DFT results

Formula & Case & Theory & Remark & Result \\
\hline
180° domain wall lying on (11$\bar{2}$0) in R3c LiNbO$_{3}$ & Y DW, biaxial strain ⊥ P$_{s}$: +3% & r2SCAN+rVV10 & not checked against measurements & areal energy density of the domain wall 154.5 mJ/m²; ΔE‡ for a one-step displacement of the whole domain wall, per wall area 35.3 mJ/m²; depinning field for rigid motion of the whole domain wall at 0 K 2.5 MV/cm; polarization difference across the domain wall 155.9 μC/cm²; dilation across the domain wall -5 pm; largest Bloch-like polar displacement in the wall 0.04 Å \\
180° wall between polar domains on the (21$\bar{3}$0) plane of wurtzite Zn$_{0.667}$Mg$_{0.333}$O & an IDB* broken by a kink at every 2.5 cells, which steps forward by shifting these kinks along, for one random draw of 216 sites with no configurational averaging & PBEsol on r2SCAN+rVV10 geometries & not checked against measurements & areal energy density of the domain wall 172 mJ/m² \\
(100) 180° domain wall in orthorhombic Pca21 HfO$_{2}$ & with the tetragonal pattern reversed and the polar layers in register, strained across the polar axis by +3% along a and 0% along b & r2SCAN & not checked against measurements & areal energy density of the domain wall 359.8 mJ/m²; energy barrier for rigid translation of the entire wall by one step, O crossing the cation plane 27.5 mJ/m²; polarization jump across the wall, with O passing through the cation plane 148.5 μC/cm² \\
(100) 180° domain wall in orthorhombic Pca21 Hf$_{0.5}$Zr$_{0.5}$O$_{2}$ & with the tetragonal pattern kept and the polar layers shifted by half a cell, cations ordered in planes that alternate along c, at -3% biaxial strain across the polar axis & r2SCAN+rVV10 & not checked against measurements & areal energy density of the domain wall 550.2 mJ/m²; E$_{b}$ for whole-wall migration by one step, oxygen staying within its cation tetrahedron 9.7 mJ/m²; polarisation change across the wall, with oxygen remaining in its cation tetrahedron 127.5 μC/cm²; dilation across the domain wall -6 pm \\
the 180° domain wall on (10-10) in wurtzite Al0.926Sc0.037B0.037N & the zigzag inversion boundary IDB*, one random arrangement of 216 sites & r2SCAN on r2SCAN+rVV10 geometries & not checked against measurements & areal energy density of the domain wall 230 mJ/m²; mean domain-wall motion barrier (rigid planar wall, one step) 521 mJ/m² \\
180° wall between polar domains on the (21$\bar{3}$0) plane of wurtzite CdS & IDB*, kink density 1 per 2.5 cells, wall displacement via kink migration, ε$_{xx}$ = ε$_{yy}$ = +3% with z along the polar axis & r2SCAN+rVV10 & not checked against measurements & areal energy density of the domain wall 101.5 mJ/m²; ΔE‡ for a one-step displacement of the whole domain wall, per wall area 43.4 mJ/m²; depinning field for rigid motion of the whole domain wall at 0 K 13 MV/cm; polarization difference across the domain wall 93.7 μC/cm² \\
(100) 180° domain wall in orthorhombic Pca21 ZrO$_{2}$ & with the tetragonal pattern kept and the polar layers in register & LDA on r2SCAN+rVV10 geometries & not checked against measurements & areal energy density of the domain wall 210.1 mJ/m²; energy barrier for rigid translation of the entire wall by one step, O crossing the cation plane 798.2 mJ/m² \\
180° wall between polar domains on the (10$\bar{1}$0) plane of wurtzite Ga$_{0.750}$Y$_{0.250}$N & IDB* zigzag inversion boundary, a single random decoration of 216 lattice sites & LDA on r2SCAN+rVV10 geometries & not checked against measurements & areal energy density of the domain wall 170 mJ/m²; mean domain-wall motion barrier (rigid planar wall, one step) 379 mJ/m² \\
180° wall between polar domains on the (11$\bar{2}$0) plane of wurtzite AlN & armchair IDB, ε$_{11}$ = ε$_{22}$ = +5% (3 = polar axis) & HSE06 on r2SCAN+rVV10 geometries & not checked against measurements & areal energy density of the domain wall 219.4 mJ/m²; ΔE‡ for a one-step displacement of the whole domain wall, per wall area 168.6 mJ/m² \\
the 180° domain wall on (31-40) in wurtzite ZnO & an IDB* with a kink every 3½ cells, whose step moves those kinks, at -1% biaxial strain across the polar axis & r2SCAN & not checked against measurements & areal energy density of the domain wall 197.6 mJ/m²; ΔE‡ for a one-step displacement of the whole domain wall, per wall area 73.6 mJ/m²; polarization difference across the domain wall 178.0 μC/cm² \\
180° wall between polar domains on the (10$\bar{1}$0) plane of wurtzite BN & IDB* zigzag inversion domain boundary, +4% biaxial strain perpendicular to the c axis & LDA on r2SCAN+rVV10 geometries & not checked against measurements & areal energy density of the domain wall 723.3 mJ/m²; ΔE‡ for a one-step displacement of the whole domain wall, per wall area 1554.4 mJ/m² \\
180° wall between polar domains on the (11$\bar{2}$0) plane of wurtzite ZnS & armchair IDB, ε$_{11}$ = ε$_{22}$ = -4% (3 = polar axis) & HSE06 on r2SCAN+rVV10 geometries & not checked against measurements & areal energy density of the domain wall 217.2 mJ/m²; ΔE‡ for a one-step displacement of the whole domain wall, per wall area 171.2 mJ/m² \\
180° wall between polar domains on the (21$\bar{3}$0) plane of wurtzite InN & kinked IDB*, kink spacing 2½ cells, migrating by kink motion & LDA on r2SCAN+rVV10 geometries & not checked against measurements; one structure has almost no gap & areal energy density of the domain wall 257.4 mJ/m²; ΔE‡ for a one-step displacement of the whole domain wall, per wall area 142.4 mJ/m² \\
180° wall between polar domains on the (11$\bar{2}$0) plane of wurtzite CdSe & armchair IDB, ε$_{11}$ = ε$_{22}$ = +3% (3 = polar axis) & r2SCAN+rVV10 & not checked against measurements & areal energy density of the domain wall 93.1 mJ/m²; ΔE‡ for a one-step displacement of the whole domain wall, per wall area 69.6 mJ/m²; depinning field for rigid motion of the whole domain wall at 0 K 15 MV/cm; polarization difference across the domain wall 88.8 μC/cm² \\
180° wall between polar domains on the (21$\bar{3}$0) plane of wurtzite Al$_{0.833}$B$_{0.167}$N & an IDB* broken by a kink at every 2.5 cells, which steps forward by shifting these kinks along, for one random draw of 216 sites with no configurational averaging & LDA on r2SCAN+rVV10 geometries & not checked against measurements; a lower form on the path isn't counted & areal energy density of the domain wall 336 mJ/m² \\
the 180° domain wall on (11-20) in wurtzite CuI & the armchair inversion boundary, at +3% biaxial strain across the polar axis & LDA on r2SCAN+rVV10 geometries & not checked against measurements & areal energy density of the domain wall 51.9 mJ/m²; ΔE‡ for a one-step displacement of the whole domain wall, per wall area 78.2 mJ/m² \\